Within DFT (r2SCAN), F at the Ru(0001)/Si-terminated 3C-SiC(111) coincidence interface (solute coverage 1 atom per 0.76 nm², 4:3 coincidence cell, 30° rotation, SiC strained 1.4% and 1.4%) (remark: this method missed its lab check; an idealized interface, with no sites tried inside the SiC; includes a transfer of charge that parted faces wouldn't have) is found to have a Rice-Wang change in the work of separation per solute atom (negative if embrittling) (solute on the SiC fracture surface) of -4.44 eV and a change in the work of separation per area (solute on the SiC fracture surface) of -0.94 J/m².

O at the coincidence boundary between Cu (111) and W (110) (A = 1.11 nm² per solute, coincidence lattice of 10:8 surface meshes, azimuthal rotation 5.3°, W strained by -0.3% and -2.3%) was studied in DFT (PBEsol) (remark: the same calculation in r2SCAN missed its lab check; an idealized interface, with no sites tried inside the W; the conductor would break within itself first), where its Rice-Wang change in the work of separation per solute atom (negative if embrittling) (solute on the Cu fracture surface) equals -0.47 eV.

Within DFT (PBEsol), Sn substituting for Rh at the Σ3 (112)[1-10] symmetric tilt grain boundary in CsCl-type RhAl (one solute atom per 0.87 nm²) (remark: not checked against measurements) is found to have a Rice-Wang change in the work of separation per solute atom (negative if embrittling) (solute at its most stable site on either fracture surface) of -3.51 eV.

interfacial Hf in the Ru(0001)/β-Si₃N₄(0001) coincidence-lattice supercell (solute coverage 1 atom per 1.58 nm², 25:3 coincidence cell, 30° rotation, Si₃N₄ strained 2.6% and 2.6%) was studied in RPBE (remark: the same calculation in r2SCAN missed its lab check; an idealized interface, with no sites tried inside the Si3N4; the fracture surfaces are metastable; includes a transfer of charge that parted faces wouldn't have), where its Rice-Wang change in the work of separation per solute atom (negative if embrittling) (solute on the Si3N4 fracture surface) equals 0.15 eV.

W substituting for Al at the coincidence interface of Al-terminated θ-CuAl2(001) with Ti(0001) (A = 1.08 nm² per solute, coincidence lattice of 3:15 surface meshes, azimuthal rotation 15°, Ti strained by 0.1% and -3.6%) was studied in DFT (r2SCAN) (remark: this method missed its lab check; an idealized interface, with no sites tried inside the Ti; the partner has distorted; the host has moments that may be an artifact; the interface was relaxed in a higher electronic state; the conductor would break within itself first; the fracture surfaces are metastable), where its Rice-Wang change in the work of separation per solute atom (negative if embrittling) (solute on the CuAl2 fracture surface) equals 1.00 eV and its change in the work of separation per area (solute on the CuAl2 fracture surface) equals 0.15 J/m².

Within RPBE, Zn substituting for Al at the Σ3 (111)[1-10] symmetric tilt grain boundary in CsCl-type IrAl (one solute atom per 0.62 nm²) (remark: not checked against measurements; the fracture surfaces are metastable) is found to have a Rice-Wang change in the work of separation per solute atom (negative if embrittling) (solute at its most stable site on either fracture surface) of -0.08 eV.

Ag substituted for Al at the (211) twin boundary of θ-phase CuAl₂ (area per solute atom of 0.74 nm²) was studied in RPBE (remark: not checked against measurements), where its Rice-Wang change in the work of separation per solute atom (negative if embrittling) (solute at its most stable site on either fracture surface) equals -0.35 eV.

La at the coincidence boundary between Cu (111) and Ru (0001) (A = 0.72 nm² per solute, coincidence lattice of 13:12 surface meshes, azimuthal rotation 16.1°, Ru strained by -2.7% and -2.7%) was studied in RPBE (remark: the same calculation in r2SCAN missed its lab check; an idealized interface, with no sites tried inside the Ru; the conductor would break within itself first), where its Rice-Wang change in the work of separation per solute atom (negative if embrittling) (solute on the Ru fracture surface) equals -2.39 eV.

F at the Cu Σ11 (332) symmetric tilt GB with [1-10] tilt axis (fcc) (area per solute atom of 1.20 nm²) was studied in DFT (r2SCAN) (remark: only its sign was checked against measurements), where its Rice-Wang change in the work of separation per solute atom (negative if embrittling) (solute at its most stable site on either fracture surface) equals -1.92 eV and its change in the work of separation per area (solute at its most stable site on either fracture surface) equals -0.26 J/m².

interstitial O at the coincidence interface of B20 CoSi(001) with O-terminated α-quartz SiO2(0001) (solute coverage 1 atom per 1.54 nm², 8:7 coincidence cell, 0° rotation, SiO₂ strained 2.9% and 1.8%) was studied in RPBE (remark: the same calculation in r2SCAN missed its lab check; an idealized interface, with no sites tried inside the SiO2; the partner has distorted; the host has moments that may be an artifact; the interface was relaxed in a higher electronic state; the conductor would break within itself first; the fracture surfaces are metastable; the bare oxygen-rich face may have a lower form), where its Rice-Wang change in the work of separation per solute atom (negative if embrittling) (solute on the CoSi fracture surface) equals -0.06 eV.

substitutional Mn on Al sites at the Al₃Sc(111)/TiN(111) interface (Ti-terminated TiN) (solute coverage 1 atom per 0.87 nm², 1:4 coincidence cell, 0° rotation, TiN strained -3.4% and -3.4%) was studied in DFT (r2SCAN) (remark: this method missed its lab check; an idealized interface, with no sites tried inside the TiN; the conductor would break within itself first), where its Rice-Wang change in the work of separation per solute atom (negative if embrittling) (solute on the Al3Sc fracture surface) equals 0.13 eV and its change in the work of separation per area (solute on the Al3Sc fracture surface) equals 0.02 J/m².

the RuAl(110)/O-terminated α-quartz SiO₂(0001) coincidence interface with Ti substituted on Al sites (solute coverage 1 atom per 1.26 nm², 10:6 coincidence cell, 0° rotation, SiO₂ strained 1.1% and -1%) was studied in DFT (r2SCAN) (remark: this method missed its lab check; an idealized interface, with no sites tried inside the SiO2; the partner has distorted; may not be fully relaxed; the host has moments that may be an artifact; the interface was relaxed in a higher electronic state; the conductor would break within itself first; the fracture surfaces are metastable; the bare oxygen-rich face may have a lower form), where its Rice-Wang change in the work of separation per solute atom (negative if embrittling) (solute on the RuAl fracture surface) equals 0.57 eV and its change in the work of separation per area (solute on the RuAl fracture surface) equals 0.07 J/m².

Within DFT (r2SCAN), titanium at the Σ5 (001) twist grain boundary in face-centered cubic aluminum (area per solute atom of 0.80 nm²) (remark: only its sign was checked against measurements; may depend on the cell's size) is found to have a Rice-Wang change in the work of separation per solute atom (negative if embrittling) (solute at its most stable site on either fracture surface) of 0.27 eV and a change in the work of separation per area (solute at its most stable site on either fracture surface) of 0.05 J/m².

zinc at the coincidence-lattice interface between the (110) face of Mo and the (001) face of TiN (solute coverage 1 atom per 0.84 nm², 12:10 coincidence cell, 26.2° rotation, TiN strained -1.9% and -4.1%) was studied in DFT (PBEsol) (remark: the same calculation in r2SCAN missed its lab check; an idealized interface, with no sites tried inside the TiN; the fracture surfaces are metastable), where its Rice-Wang change in the work of separation per solute atom (negative if embrittling) (solute on the TiN fracture surface) equals 1.55 eV.

Within DFT (PBEsol), Mo substituting for Si at the (131) twin boundary in C54 TiSi2 (one solute atom per 0.73 nm², with a the shortest axis and c the longest) (remark: not checked against measurements) is found to have a Rice-Wang change in the work of separation per solute atom (negative if embrittling) (solute at its most stable site on either fracture surface) of 0.14 eV.

Within DFT (PBEsol), As at the Σ11 (332)[1-10] symmetric tilt grain boundary in bcc Mo (one solute atom per 0.93 nm²) (remark: only its sign in r2SCAN was checked against measurements) is found to have a Rice-Wang change in the work of separation per solute atom (negative if embrittling) (solute at its most stable site on either fracture surface) of -2.01 eV.